C16H11BrO (space group P1) | DFT-LDA (remark: doubtful) | m_e*: 5.64 mₑ
Cs2AgBiBr6 (space group Fm-3m), at 3 GPa | DFT (PBEsol) | m_e*: 0.27 mₑ
HgPb4S5 (space group R-3m) | r2SCAN meta-GGA (remark: doubtful) | m_e*: 0.25 mₑ
AlN, sheared by +3.38% between the [112̄0] and [11̄00] axes | HLE17 | m_e*: 0.33 mₑ
NaBrF (space group I4/mmm), with the lattice vectors of NaClF | WC | m_e*: 0.64 mₑ
Ga₂F₃ (space group C2/m), under 8 GPa | MS-PBEl | m_e*: 0.56 mₑ
InKCl₃ (space group R3) | r2SCAN meta-GGA | m_e*: 0.61 mₑ
Al₄PAsBiSb (space group Pm) | r2SCAN meta-GGA | m_e*: 0.14 mₑ
Ge₂H₄O₂SSe (space group Pc) | r²SCAN+D3(BJ) | m_e*: 0.69 mₑ
GaAlSc₆N₈ (space group C2) | DFT (PBEsol) | m_e*: 0.33 mₑ
Ta₂AgNaN₄ (space group P1), under 4 GPa | r2SCAN meta-GGA | m_e*: 0.56 mₑ
H₈N₂ClF (space group F4̄3m), under 7.5 GPa | BEEF-vdW | m_e*: 0.46 mₑ